Simulation summary

metathesis reaction CoCl₂ + Al(C₂H₅)₃ → Co(C₂H₅)Cl + Al(C₂H₅)₂Cl in the gas phase by collision-limit rate theory on CCSD(T)//ωB97X-D3(BJ) (remark: not checked against measurements; no saddle was found, and the real rate may be far lower; one step's saddle wasn't found in DFT; the pair may be trapped as a complex) => log10 of an upper bound on the rate constant in cm³ molecule⁻¹ s⁻¹ (100 °C, high-pressure limit) -9.5, log10 of an upper bound on the rate constant in cm³ molecule⁻¹ s⁻¹ (200 °C, high-pressure limit) -9.5, log10 of an upper bound on the rate constant in cm³ molecule⁻¹ s⁻¹ (300 °C, high-pressure limit) -9.5, log10 of an upper bound on the rate constant in cm³ molecule⁻¹ s⁻¹ (400 °C, high-pressure limit) -9.4
gas-phase ligand exchange via proton transfer GaF₃ + (CH₃)₂NNH₂ → Ga(CH₃N(CH₃)NH)F₂ + HF by collision-limit rate theory on CCSD(T)//ωB97X-D3(BJ) (remark: the same calculation in ωB97M-V missed its lab check on rates; no saddle was found, and the real rate may be far lower; the pair may be trapped as a complex) => log10 of an upper bound on the rate constant in cm³ molecule⁻¹ s⁻¹ (100 °C, high-pressure limit) -13.1, log10 of an upper bound on the rate constant in cm³ molecule⁻¹ s⁻¹ (200 °C, high-pressure limit) -12.5, log10 of an upper bound on the rate constant in cm³ molecule⁻¹ s⁻¹ (300 °C, high-pressure limit) -12.1, log10 of an upper bound on the rate constant in cm³ molecule⁻¹ s⁻¹ (400 °C, high-pressure limit) -11.9
the gas-phase ligand exchange Ni(CH2CHCH2)Cp + GeH4 → NiHCp + GeH3CH2CHCH2 by collision-limit rate theory on r2SCAN-D4//ωB97X-D3(BJ) (remark: not checked against measurements; no saddle was found, and the real rate may be far lower; needs a change of spin, so may be far slower; a second search found a slower path, over a saddle) => log10 of an upper bound on the rate constant in cm³ molecule⁻¹ s⁻¹ (100 °C, singlet path, high-pressure limit) -27.1, log10 of an upper bound on the rate constant in cm³ molecule⁻¹ s⁻¹ (200 °C, singlet path, high-pressure limit) -22.5, log10 of an upper bound on the rate constant in cm³ molecule⁻¹ s⁻¹ (300 °C, singlet path, high-pressure limit) -19.5, log10 of an upper bound on the rate constant in cm³ molecule⁻¹ s⁻¹ (400 °C, singlet path, high-pressure limit) -17.4
metathesis reaction GaF₃ + BBr₃ → GaBrF₂ + BBr₂F in the gas phase by collision theory for hard spheres 5 Å across (remark: not checked against measurements; no saddle was found, and the real rate may be far lower) => log10 of an upper bound on the rate constant in cm³ molecule⁻¹ s⁻¹ (100 °C, high-pressure limit) -9.6, log10 of an upper bound on the rate constant in cm³ molecule⁻¹ s⁻¹ (200 °C, high-pressure limit) -9.6, log10 of an upper bound on the rate constant in cm³ molecule⁻¹ s⁻¹ (300 °C, high-pressure limit) -9.5, log10 of an upper bound on the rate constant in cm³ molecule⁻¹ s⁻¹ (400 °C, high-pressure limit) -9.5